{"formula": "Y2ZrS5(110) slab", "sg": "Pnma, orthorhombic", "case": "outermost layer S, subsurface 2 S", "xc": "DFT-r2SCAN", "tensile surface stress averaged over directions [N/m]": 1.4}
{"formula": "Gd2Ti2O7(010) slab", "sg": "C2/m, monoclinic", "case": "outermost layer Gd, subsurface 2 O, from the bulk band edges", "xc": "DFT-HSE06", "electron affinity [eV]": 0.8}
{"formula": "La0.75Y1.25O3", "sg": "Ia-3, cubic", "case": "configurationally random alloy", "xc": "DFT-r2SCAN", "volume [Å³ per atom]": 16}
{"formula": "Ag2HgMnCl6", "sg": "R3, rhombohedral", "xc": "r²SCAN+U+rVV10", "exfoliation energy [meV/Å²]": 21.7, "exfoliation energy [meV/atom]": 88, "layer step in vacuum level [eV]": 0.19, "layer thickness between outermost nuclei [Å]": 3.22}
{"formula": "BaHf(PO4)2", "sg": "C2/m", "case": "(001) surface, ending in half a plane of Ba over O", "xc": "DFT-r2SCAN", "filled surface states above valence top [eV]": 0.16, "tensile surface stress averaged over directions [N/m]": -0.9}
{"formula": "fresnoite (Ba2TiSi2O8)", "case": "interstitial O", "xc": "r²SCAN with HSE06 band edges", "transition level above valence band (+2/0) [eV]": 1.60, "transition level below conduction band (+2/0) [eV]": 4.25, "transition level above valence band (0/-2) [eV]": 3.39, "transition level below conduction band (0/-2) [eV]": 2.46}
{"formula": "Pr2TiO5(001) slab", "sg": "Pnma, orthorhombic", "case": "outermost layer O, subsurface Pr, from the bulk band edges", "xc": "DFT-HSE06", "remark": "4f levels left out", "electron affinity [eV]": 1.0}
{"formula": "Ta2NbTe6", "sg": "C2/m, monoclinic", "xc": "r²SCAN+rVV10", "layer spacing in the crystal [Å]": 6.75, "shortest contact between layers [Å]": 3.62}